Task: estimate the r²SCAN+rVV10 result for a single nickel atom on the (100) face of rhodium (remark: this method missed its lab check on metal adatoms; the program warned about an electronic state).
Answer: adsorption energy from the free atom (negative if bound) -4.366 eV

Task: estimate the r²SCAN+rVV10 result for a single Fe adatom on monolayer h-BN (remark: this method missed its lab check on metal adatoms).
Answer: adsorption energy from the free atom (negative if bound) -0.390 eV

Task: estimate the r²SCAN+rVV10 result for a single Ga_ad on TiN(111) + 1 ML O (adlayer at the next N lattice positions) (remark: this method missed its lab check on metal adatoms; an idealized termination).
Answer: adsorption energy from the free atom (negative if bound) -2.712 eV

Task: estimate the r²SCAN+rVV10 result for a lone Pb ad-atom directly on InP(110), with no layer in between (remark: this method missed its lab check on metal adatoms).
Answer: adsorption energy from the free atom (negative if bound) -2.560 eV

Task: estimate the r²SCAN+rVV10 result for a single Co adatom on the Cu_0.75Ag_0.25 top layer of Cu(111) (remark: this method missed its lab check on metal adatoms; the added element's arrangement is assumed).
Answer: adsorption energy from the free atom (negative if bound) -3.316 eV

Task: estimate the GGA-PBEsol result for a single Co adatom on Ru(0001) with Cu in a quarter of its top layer (remark: the same calculation in r2SCAN+rVV10 missed its lab check on metal adatoms; the added element's arrangement is assumed).
Answer: adsorption energy from the free atom (negative if bound) -4.918 eV

Q: What does HSE06+D3(BJ)//r²SCAN+rVV10 give for a lone Mg adatom on the H-terminated 4H-SiC(0001) surface, one H per top-layer Si (remark: the same calculation in r2SCAN+rVV10 missed its lab check on metal adatoms)?
A: The adsorption energy from the free atom (negative if bound) is -0.259 eV.

Q: What does r²SCAN+rVV10 give for one adsorbed germanium atom on a dimerized Si(100)-(2×1) surface whose dimer atoms each carry a single hydrogen atom (remark: not checked against measurements)?
A: The adsorption energy from the free atom (negative if bound) is -2.548 eV.

Task: estimate the r²SCAN+rVV10 result for a single Cl adatom on Pd(100) (remark: not checked against measurements; the slab's magnetism may be an artefact).
Answer: adsorption energy from the free atom (negative if bound) -3.716 eV

Task: estimate the rev-vdW-DF2 result for Nb adatom on bare WC(0001), W-terminated (remark: the same calculation in r2SCAN+rVV10 missed its lab check on metal adatoms).
Answer: adsorption energy from the free atom (negative if bound) -6.244 eV

Task: estimate the RPBE result for a lone W atom adsorbed on Pt(111) with both in-plane lattice constants expanded by 3% (remark: the same calculation in r2SCAN+rVV10 missed its lab check on metal adatoms; the adatom is metastable, as it's lower once it enters or rearranges the surface; the program warned about an electronic state).
Answer: adsorption energy from the free atom (negative if bound) -6.508 eV

Q: What does r²SCAN+rVV10 give for a single Sb adatom on bare NiSi(010), in the setting Pnma, whose b is the shortest axis (remark: not checked against measurements; probably depends on the cell's size; the thin slab distorts; the surface is metastable, as it has a lower form)?
A: The adsorption energy from the free atom (negative if bound) is -3.848 eV.

Q: What does RPBE give for a single hafnium atom on the (110) face of aluminum (remark: the same calculation in r2SCAN+rVV10 missed its lab check on metal adatoms; the adatom is metastable, as it's lower once it enters or rearranges the surface)?
A: The adsorption energy from the free atom (negative if bound) is -4.921 eV.

Q: What does GGA-PBEsol give for an adsorbed Ru monomer on ML 1T-PtS2 (remark: the same calculation in r2SCAN+rVV10 missed its lab check on metal adatoms; the adatom is metastable, as it's lower once it enters or rearranges the surface; functionals disagree on its spin)?
A: The adsorption energy from the free atom (negative if bound) is -4.301 eV.

Q: What does RPBE give for a single O adatom on Nb(100) (remark: not checked against measurements)?
A: The adsorption energy from the free atom (negative if bound) is -7.320 eV.

Task: estimate the r²SCAN+rVV10 result for a single In adatom on Ag(111) (remark: this method missed its lab check on metal adatoms).
Answer: adsorption energy from the free atom (negative if bound) -2.413 eV